First-principles data

CrSeBr (C2/m) / HLE17 / largest spin moment on one atom 3.573 μB
RhKF6 (R-3), -2% biaxial strain in the (10-10) plane / r2SCAN meta-GGA / largest spin moment on one atom 1.256 μB / energy relative to the unstrained cell 2.329 meV/atom / mean in-plane stress, positive in tension -0.986 GPa
Cr4PdAlS8 (F-43m), spins up-up-down-down / r2SCAN meta-GGA / largest spin moment on one atom 2.751 μB / energy relative to the parallel start 37.87 meV per Cr atom
MoDyO4 (I41/amd) / HSE06 hybrid DFT / largest spin moment on one atom 4.928 μB
Cs4IrS4 (C2/m), +3% uniaxial strain along [100] / revPBE0 (remark: not the ground state) / largest spin moment on one atom 1.499 μB
NiBaS2O8 (R-3), on the lattice of BaNiSe2O8 / PBE0 / largest spin moment on one atom 1.796 μB / median energy of the optical transitions 16.28 eV
ZrMnY2S6 (R3), spins 120° spiral / HSE06 hybrid DFT / largest spin moment on one atom 4.443 μB / energy relative to the parallel start -4.540 meV per Mn atom
FeMgLiO3 (Imm2), +1.5% uniaxial strain along [001], other dimensions held / r2SCAN meta-GGA / largest spin moment on one atom 4.042 μB / energy relative to the unstrained cell 1.390 meV/atom / uniaxial stress, positive in tension 3.888 GPa